Simulation summary

Mn<sub>4</sub>P<sub>3</sub> [C2/m] by DFT-r2SCAN (remark: doubtful) => volume per atom 13.1 A^3/atom
Sn<sub>4</sub>CuPd<sub>2</sub>Ni [C2/m], +1.2% uniaxial strain along [001] by DFT-HSE06 => calculated electronic band gap 0.00 eV
Rh<sub>5</sub>ScSb [P4/mmm] by PET-MAD-S 1.6 (machine-learned potential) => C44 84.98 GPa, Poisson's ratio (Voigt–Reuss–Hill average) 0.346, v<sub>L</sub> (polycrystal) 5.001 km s⁻¹, transverse sound velocity v<sub>t</sub> of the polycrystalline aggregate 2.429 km s⁻¹, θ<sub>D</sub>^el 320.2 K
Ni<sub>3</sub>In<sub>2</sub>As [R-3m] by PBEsol+DMFT => calculated electronic band gap 0.00 eV